DFT results

| Compound | Symmetry | Method | Absorption of a small sphere in water (400 to 700 nm) [μm²/μm³] | Absorption of a small sphere in water (700 to 1350 nm) [μm²/μm³] |
|---|---|---|---|---|
| MgAu4Ga | Cmmm | DFT-r2SCAN | 19 | 2.8 |
| CeNiAl | P-62m | DFT-r2SCAN | 12 | 4.2 |
| Pt9SrBa2 | R-3m, #166 | DFT-r2SCAN | 17 | 4.2 |
| CoScSi2 | Immm, #71 | DFT-r2SCAN | 12 | 6.1 |
| InCu10Sr | Pmmm, #47 | DFT-r2SCAN | 22 | 3.3 |
| Al3Pd2Ca | P6/mmm, #191 | DFT-r2SCAN | 31 | 4.2 |
| Ca2AuGe | P4/mmm | DFT-r2SCAN | 33 | 3.4 |
| PtTi3O | I4/mcm, #140 | DFT-r2SCAN | 15 | 4.6 |
| NiScAs | Pnma, #62 | DFT-r2SCAN | 13 | 3.5 |
| ZnIrCaSi2 | I-4m2, #119 | DFT-r2SCAN | 19 | 6.6 |
| PdTiGe | P-62m, #189 | DFT-r2SCAN | 14 | 4.2 |
| Zn7Sr2Si | P-4m2, #115 | DFT-r2SCAN | 20 | 5.3 |
| Au4Ca5 | P21/c, #14 | DFT-r2SCAN | 49 | 5.3 |
| BiPd3Se | Imma, #74 | DFT-r2SCAN | 21 | 5.1 |
| Pd5Ga3 | Pbam | DFT-r2SCAN | 20 | 4.4 |
| AuPt4 | R-3m, #166 | DFT-r2SCAN | 13 | 2.3 |
| Al4Cr | I4/m, #87 | DFT-r2SCAN | 9.3 | 2.9 |
| AlPtCaSr | R3m, #160 | r2SCAN+rVV10 | 47 | 10 |
| Ba2MgAg4Al3 | P-4m2 | DFT-r2SCAN | 28 | 5.0 |
| Ti2Pd5Cu | I4/mmm | DFT-r2SCAN | 9.3 | 2.2 |
| Sc2MgZn | P4/mmm | DFT-r2SCAN | 25 | 5.6 |
| Mg3Au3Ga2 | C2/m | DFT-r2SCAN | 9.0 | 1.8 |
| Au5Pd6Te | Immm, #71 | DFT-r2SCAN | 20 | 4.6 |
| InPt6Mg | P4/mmm, #123 | DFT-r2SCAN | 13 | 4.5 |
| Ga2Zn8Ir | C2/m, #12 | DFT-r2SCAN | 9.5 | 4.1 |
| AgSb4Te7 | P-3m1, #164 | r2SCAN+rVV10 | 7.3 | 1.9 |
| Pd2Ag3Au | Cmmm | DFT-r2SCAN | 22 | 6.3 |
| SrIrPtGa2 | P4/nmm | DFT-r2SCAN | 21 | 5.6 |
| LaY2Cu4Ga2 | C2/m | DFT-r2SCAN | 27 | 4.5 |
| Ag2CuInSe4 | I-42m | DFT-r2SCAN | 15 | 10 |
| AlPdSc | P-62m, #189 | DFT-r2SCAN | 18 | 4.9 |
| ZrTe | P4/nmm, #129 | r2SCAN+rVV10 | 15 | 8.0 |